DFT results

Formula	Case	Theory	Remark	Result
gaseous InCp	name: (cyclopentadienyl)indium	ωB97M-V//ωB97X-D3(BJ)	not checked against measurements	vertical IE 8.43 eV; adiabatic ionization energy 7.81 eV
gaseous PF2Br	name: bromodifluorophosphine	ωB97M-V//ωB97X-D3(BJ)	-	vertical IE 10.89 eV
gaseous CoCl	name: cobalt monochloride	ωB97M-V//ωB97X-D3(BJ)	not checked against measurements; not a one-electron transition, so may not be a spectrum's first strong band	vertical IE 8.77 eV
gaseous HfCl4(OH2)	name: aquatetrachlorohafnium	B2GP-PLYP-D3(BJ)//ωB97X-D3(BJ)	not checked against measurements	vertical IE 11.25 eV; adiabatic ionization energy 10.18 eV; electron affinity (vertical) 0.24 eV; EA_ad 0.83 eV; VDE (anion) 1.90 eV
gaseous Me2SO	name: dimethyl sulfoxide	r2SCAN-D4//ωB97X-D3(BJ)	this method's mean absolute error is over its lab check's limit	vertical IE 8.83 eV
gaseous NbO(OH)3	name: trihydroxooxoniobium	B2GP-PLYP-D3(BJ)//ωB97X-D3(BJ)	not checked against measurements	vertical IE 11.64 eV; adiabatic ionization energy 10.54 eV; EA_ad 0.07 eV; VDE (anion) 1.15 eV
gaseous CuH2	name: copper dihydride	CCSD(T)//ωB97X-D3(BJ)	not checked against measurements	vertical IE 9.54 eV; adiabatic ionisation potential (AIP) for forming the rearranged cation 6.52 eV; electron affinity (vertical) 1.78 eV; EA_ad 2.59 eV; VDE (anion) 2.87 eV
gaseous As(SH)3	name: tris(sulfanyl)arsine	B2GP-PLYP-D3(BJ)//ωB97X-D3(BJ)	not checked against measurements	vertical IE 8.88 eV; adiabatic ionization energy 8.70 eV; EA_ad 0.92 eV; VDE (anion) 2.58 eV
gaseous GeH(NH2)2	name: diamidohydridogermanium	PBE0-D3(BJ)//ωB97X-D3(BJ)	not checked against measurements	vertical IE 7.37 eV; adiabatic ionization energy 6.30 eV; electron affinity (vertical) 0.47 eV; EA_ad 1.31 eV; VDE (anion) 2.23 eV
gaseous GaH(AsH3)	name: (arsine)hydridogallium	B2GP-PLYP-D3(BJ)//ωB97X-D3(BJ)	not checked against measurements	vertical IE 7.74 eV; adiabatic ionization energy 7.31 eV; electron affinity (vertical) 0.07 eV; EA_ad 0.18 eV; VDE (anion) 0.28 eV
gaseous MoO2S	name: dioxosulfidomolybdenum	B2GP-PLYP-D3(BJ)//ωB97X-D3(BJ)	not checked against measurements; spin-contaminated	vertical IE 10.17 eV
gaseous WCl	name: tungsten monochloride	B2GP-PLYP-D3(BJ)//ωB97X-D3(BJ)	not checked against measurements; includes a large, rough spin-orbit shift	vertical IE 8.02 eV; adiabatic ionization energy 7.84 eV; electron affinity (vertical) 1.50 eV; EA_ad 1.55 eV; VDE (anion) 1.61 eV